Calculated properties

We ran r2SCAN on cubic TiC (remark: without LO-TO splitting) and found that its ω_max(Γ) is 507 1/cm.

When hcp Lu (under biaxial strain of +2% in the (0001) plane) is calculated with PBEsol (remark: without LO-TO splitting), the ω_max(Γ) is 129 1/cm.